SiO2/Si(110), Si dangling bond (backed by three Si, a centre of the Pb family) with added OH near the interface, 0.8 Å into the Si from interface 2
functional: HSE06
remark: one site in one model
net spin moment (charge state 0): 0.00 μB

atomic H adsorbed on Al/Co-terminated CoAl(110) precovered with 3.3 PF3 per nm², 0.91 nm² cell
functional: rev-vdW-DF2
net Bader charge on the adsorbate: -0.40 e
work function change on adsorption: -0.02 eV
highest harmonic wavenumber of the adsorbate: 1151 cm-1

zinc-blende GaAs, Ga-on-As antisite defect adjacent to B replacing Ga, charge -1, spin 1/2, about Cs symmetry, nucleus: As with 4 Ga at 2.45 to 2.51 Å, 3.95 Å from the atom with the most spin, mean of 2 alike
functional: HSE06
remark: the isotropic part lacks core polarization; in a test radical the isotropic part was over 25% off the all-electron value
principal ⁷⁵As hyperfine value (smallest in size): 74.6 MHz
principal ⁷⁵As hyperfine value (middle in size): 77.7 MHz
principal ⁷⁵As hyperfine value (largest in size): 158 MHz

an extra Si atom in amorphous Pd80Si20, relaxed from the largest voids, mean over sites
functional: r²SCAN
remark: this method missed its lab check; a learned potential made the glass; some hops end in hardly any well; single hops understate the barrier to diffusion
barrier of the easiest single hop: 0.51 eV